Simulation summary

Compound & Symmetry & System & Theory & Remark & Result \\
\hline
CaY$_2$Au$_3$ & P4/mmm & - & r2SCAN meta-GGA & - & resistivity from phonons at 300 K (in the basal plane) 18.63 μΩ cm; resistivity from phonons at 300 K (along c) 27.36 μΩ cm; electron-phonon coupling constant λ 0.444; electrons' mean free path at 300 K 6.346 nm \\
GaBAsSb & Pmm2 & at 3 GPa & GGA-PBEsol & - & density of states within about 0.2 eV of the Fermi level 0.065 states/eV per atom \\
TiNbCo10 & C2/m & - & GGA-PBEsol & - & density of states within about 0.4 eV of the Fermi level 1.115 states/eV per atom; spin polarisation near the Fermi level -34.71 %; shear modulus (Hill average) 107.1 GPa; Young's modulus (Hill average) 278.1 GPa; highest zone-centre vibration of the computed cell 288.5 cm⁻¹; largest spin moment on one atom 1.324 μB \\
In$_4$BP$_4$As & I$\bar{4}$m2 & at 1 GPa & HSE06 hybrid DFT & - & volume 22.7 Å³ per atom \\
ordered ZrSi$_{0.5}$Ge$_{0.5}$ & Pmn2$_1$ & - & r2SCAN meta-GGA & - & mean distance from Ge to its 9 nearest neighbours 2.759 Å \\
MnFeIn$_2$ & P4/mmm & - & HISS & doubtful: it relaxed to a cell whose proportions differ from the given one's by over 8% & volume 18.8 Å³ per atom \\
TiW & Fd$\bar{3}$m & - & PBEsol+DMFT & - & largest lasting moment of a d shell in the paramagnet 0.265 μB; largest instantaneous moment of a d shell 1.633 μB; mass enhancement of the quasiparticles 1.169 \\
CsCP & R3m & - & LAK & - & volume 40.4 Å³ per atom \\
Ga4Al2As3P3 & P3m1 & - & GGA-PBEsol & - & volume 21.4 Å³ per atom \\
Cu3VS4 & P-43m & - & GGA-PBEsol & - & bulk modulus 96 GPa \\
Hf$_2$PtAl$_3$ & Cmmm & - & PET-OMat-S (machine-learned potential) & - & lowest optical phonon at the zone centre (negative if imaginary) 80.07 cm⁻¹ \\
ordered In$_{0.5}$GaAl$_{0.5}$O$_3$ & P1 & - & r2SCAN meta-GGA & doubtful & hole mass (harmonic mean over directions) 2.425 m_e \\